DFT results

| compound | case | functional | remark | result |
|---|---|---|---|---|
| α-cristobalite SiO2(101) with 4.9 single silanols per nm² | band of the O-H stretch of weakly hydrogen-bonded OH bonded to Si (the higher in wavenumber of 2 such; 2 modes per cell) at the reacting site before the step O-H* + InMe3 → O-InMe2* + CH4, 1.6 nm² cell | r2SCAN+rVV10 | not checked against measurements | infrared band strength per cell for out-of-plane polarisation 8.9 km/mol |
| hydroxylated monoclinic HfO2(-111), with 2.3 terminal OH and 2.3 bridging OH per nm² | band of the bend of OH bonded to two Hf (the higher in wavenumber of 2 such; 2 modes per cell) at the reacting site before the step O-H* + MoF6 → O-MoF5* + HF, 1.3 nm² cell | GGA-PBEsol | not checked against measurements; other bonds also changed, which the equation doesn't show; rough, from few k-points | absolute IR intensity A per cell (E ∥ surface, both directions summed) 210 km/mol |
| Mo(110) (clean) | band of the Mo-O stretch of O bonded to C and three Mo (the higher in wavenumber of 2 such; one mode per cell) at the reacting site before the step OMe* → O* + CH3* (earlier: OMe is adsorbed alone), 1.1 nm² cell | rev-vdW-DF2 | not checked against measurements | infrared band strength per cell for out-of-plane polarisation 0.0 km/mol |
| hydroxylated anatase TiO2(001), with 4.7 terminal OH per nm² | band of the Ti-O stretch of OH bonded to Ti (mixed with the bend of OH bonded to Ti; torsion of OH bonded to Ti; the higher in wavenumber of 2 such; 4 modes per cell), 1.3 nm² cell | r2SCAN+rVV10 | not checked against measurements; the real surface's full reconstruction is left out | infrared band strength per cell for out-of-plane polarisation 170 km/mol |
| β-Ga2O3(010) with no adsorbed species | band of the umbrella of CH3 bonded to Si (3 modes per cell) at the reacting site after the step SiMe3(NMe2) → SiMe3* + NMe2*, 1.4 nm² cell | r2SCAN+rVV10 | not checked against measurements; the product may have lower forms | infrared band strength per cell for out-of-plane polarisation 15 km/mol |
| hydroxylated hexagonal La2O3(0001), with 10.0 OH per nm² | band of the Hf-O stretch of O bonded to Hf and three La (mixed with the La-O stretch of O bonded to Hf and three La; one mode per cell) at the reacting site before the step O-H* + O-HfCl3* → (O)2HfCl2* + HCl (earlier: HfCl4 binds at O-H and loses Cl as HCl), 1.2 nm² cell | GGA-PBEsol | not checked against measurements; one of several forms of this termination | infrared band strength per cell for out-of-plane polarisation 83 km/mol |
| bare Ge(100), with buckled dimers (p(2×2)) | band of the symmetric C-H stretch of CH3 bonded to N (one mode per cell) at the reacting site after the step SiMe3(NMe2) → SiMe3* + NMe2*, 1.3 nm² cell | GGA-PBEsol | not checked against measurements; the product may have lower forms; rough, from few k-points | absolute IR intensity A per cell (E ∥ surface, both directions summed) 120 km/mol |
| H-terminated Si(100)-(2×1) (one H per dimer atom) | band of the bend of SiH bonded to three Si (4 modes per cell) at the reacting site after the step Si-H* + Hf(NEt2)4 → Si-Hf(NEt2)3* + HNEt2, 1.2 nm² cell | GGA-PBEsol | not checked against measurements; the product may have lower forms | infrared band strength per cell for out-of-plane polarisation 0.4 km/mol |
| AlN(10-10) slab with a single H adsorbed on every top-layer N and a single NH2 on every top-layer Al | band of the Al-N stretch of NH2 bonded to Al and Hf (mixed with the antisymmetric Al-N stretch of NH bonded to three Al; one mode per cell) at the reacting site after the step N-H* + HfCl4 → N-HfCl3* + HCl, 0.9 nm² cell | GGA-PBEsol | not checked against measurements; the product may have lower forms | infrared band strength per cell for out-of-plane polarisation 23 km/mol |
| Cu(111) (clean) | band of the up-and-down vibration of H bonded to three Cu (one mode per cell) at the reacting site after the step aniline → NHPh* + H* (aniline dissociates at a bond to H), 0.9 nm² cell | r2SCAN+rVV10 | not checked against measurements; the product may have lower forms | infrared band strength per cell for out-of-plane polarisation 1.2 km/mol |
| OH-terminated amorphous InGaZnO4 (6.9 OH nm⁻²) | band of the antisymmetric Si-Cl stretch of Cl bonded to Si (3 modes per cell) at the reacting site before the step O-H* + O-Si(SiCl3)Cl2* → (O)2Si(SiCl3)Cl* + HCl (earlier: Si2Cl6 binds at O-H and loses Cl as HCl; SiCl3 = trichlorosilyl), 1.2 nm² cell | r2SCAN+rVV10 | not checked against measurements; one small patch, and a learned potential made the glass | infrared band strength per cell for out-of-plane polarisation 56 km/mol |
| Ir(111) (clean) | band of the antisymmetric deformation of CH3 bonded to N (the lower in wavenumber of 2 such; one mode per cell) at the reacting site before the step NMe2* + H* → HNMe2 (earlier: HNMe2 dissociates at a bond to H), 1.0 nm² cell | r2SCAN+rVV10 | not checked against measurements | infrared band strength per cell for out-of-plane polarisation 0.0 km/mol |